We ran LDA (VWN) on a two-dimensional structure of TaPtSe2Te2 and found that its average DOS within approximately ±0.2 eV of the Fermi level is 0.556 states/eV per atom. We ran MS1 on Ba2Cu2CoO2Se2 in I4/mmm and found that its average DOS within approximately ±0.2 eV of the Fermi level is 0.302 states/eV per atom, its spin polarization near the Fermi level is -62.15 % and its maximum local spin moment is 2.166 μB. We ran r2SCAN on MnV2Te4 in Cm and found that its average DOS within approximately ±0.2 eV of the Fermi level is 0.592 states/eV per atom, its spin polarization near the Fermi level is 8.11 % and its maximum local spin moment is 3.787 μB. When Ga2AlBP3Sb in P3m1 (+1.5% biaxial strain parallel to (0001), zero out-of-plane strain) is calculated with r2SCAN-L, the average DOS within approximately ±0.2 eV of the Fermi level is 0.098 states/eV per atom. When Hf2W3Ni in C2 (under 8 GPa pressure) is calculated with PBEsol, the average DOS within approximately ±0.2 eV of the Fermi level is 0.900 states/eV per atom. We ran PBEsol on TaTiCo3Cu in R3m (uniaxially strained by +2.4% along [0001], zero transverse strain) and found that its average DOS within approximately ±0.2 eV of the Fermi level is 1.362 states/eV per atom, its strain-induced change in total energy is 8.741 meV atom⁻¹ and its uniaxial stress (+ tensile, − compressive) is 8.900 GPa. We ran r2SCAN on Cd4SSe2Te in P4/mmm (under 1.5 GPa pressure) and found that its average DOS within approximately ±0.2 eV of the Fermi level is 0.093 states/eV per atom. When V2MoSe4Te2 in P-6m2 is calculated with r2SCAN+rVV10, the average DOS within approximately ±0.2 eV of the Fermi level is 0.253 states/eV per atom, the spin polarization near the Fermi level is 28.98 % and the maximum local spin moment is 1.198 μB. We ran WC on HfFeNiSi2 in I-4m2 and found that its average DOS within approximately ±0.2 eV of the Fermi level is 0.588 states/eV per atom. When Sc4AsTe4 in C2/m is calculated with HSE06, the average DOS within approximately ±0.2 eV of the Fermi level is 0.264 states/eV per atom. When PtAl4Si in P4/mmm is calculated with r2SCAN, the average DOS within approximately ±0.2 eV of the Fermi level is 0.240 states/eV per atom. When Ga4NAsSb2 in P3m1 is calculated with HSE06, the average DOS within approximately ±0.2 eV of the Fermi level is 0.128 states/eV per atom. When Ti2AlO in P6_3/mmc is calculated with LDA, the average DOS within approximately ±0.2 eV of the Fermi level is 0.671 states/eV per atom. We ran PBEsol on NbSiC2 in Pmc21 and found that its average DOS within approximately ±0.2 eV of the Fermi level is 0.423 states/eV per atom. We ran LDA on Ti2SiGe in C2/m and found that its average DOS within approximately ±0.2 eV of the Fermi level is 0.573 states/eV per atom. We ran vdW-DF3-opt2 on La6GePb2 in Amm2 and found that its average DOS within approximately ±0.2 eV of the Fermi level is 0.972 states/eV per atom. When TaMn2Ga in Fm-3m is calculated with AM05, the average DOS within approximately ±0.2 eV of the Fermi level is 0.796 states/eV per atom, the avg. Fermi velocity v_F is 2.175 10⁵ m/s, the spin polarization near the Fermi level is -90.36 % and the maximum local spin moment is 1.106 μB. We ran PBEsol+SOC on Ba2IrScO6 in Fm-3m (remark: doubtful) and found that its average DOS within approximately ±0.2 eV of the Fermi level is 0.457 states/eV per atom. When Ag7Cd in Fm-3m is calculated with PBEsol, the average DOS within approximately ±0.2 eV of the Fermi level is 0.280 states/eV per atom. When Sr2Fe4GeP3 in Amm2 is calculated with r2SCAN+rVV10, the average DOS within approximately ±0.2 eV of the Fermi level is 0.537 states/eV per atom. When VFe2Al in Fm-3m is calculated with LDA, the average DOS within approximately ±0.2 eV of the Fermi level is 0.118 states/eV per atom. When TaVSi2As2 in P4mm is calculated with HSE06, the average DOS within approximately ±0.2 eV of the Fermi level is 0.160 states/eV per atom. We ran r2SCAN+rVV10 on Au4CuGa in Cmmm and found that its average DOS within approximately ±0.2 eV of the Fermi level is 0.302 states/eV per atom. When Pd4Ag5 in C2/m (+1.5% biaxial strain in the (001) plane) is calculated with LDA, the average DOS within approximately ±0.2 eV of the Fermi level is 0.376 states/eV per atom. We ran PBEsol on Pd2NiSi4 in C2/m (+0.8% uniaxial strain parallel to [100]) (remark: doubtful: it relaxed to a cell whose proportions differ from the given one's by over 8%) and found that its average DOS within approximately ±0.2 eV of the Fermi level is 0.334 states/eV per atom, its strain-induced change in total energy is 0.245 meV atom⁻¹ and its uniaxial stress (+ tensile, − compressive) is 0.605 GPa. When SrCa4Ag5 in P4/mmm (+1% biaxial strain parallel to (001), zero out-of-plane strain) is calculated with r2SCAN+SOC (remark: doubtful), the average DOS within approximately ±0.2 eV of the Fermi level is 0.685 states/eV per atom. When Cu3AsS4 in I-42m (under 6 GPa pressure) is calculated with LDA, the average DOS within approximately ±0.2 eV of the Fermi level is 0.071 states/eV per atom. When BaLaTi2C5 in P4/mmm is calculated with vdW-DF3-opt2, the average DOS within approximately ±0.2 eV of the Fermi level is 0.447 states/eV per atom. We ran MVS on GdPdSn in P-62m and found that its average DOS within approximately ±0.2 eV of the Fermi level is 0.316 states/eV per atom, its spin polarization near the Fermi level is 4.23 % and its maximum local spin moment is 6.845 μB. When BaNiIrSi2 in I-4m2 (on the lattice of BaPtIrSi2) is calculated with HSE06, the average DOS within approximately ±0.2 eV of the Fermi level is 0.347 states/eV per atom. We ran TPSS on WMo2Pt in Amm2 and found that its average DOS within approximately ±0.2 eV of the Fermi level is 0.822 states/eV per atom. When Zr6NiSn2 in P-62m is calculated with PBEsol, the average DOS within approximately ±0.2 eV of the Fermi level is 1.037 states/eV per atom.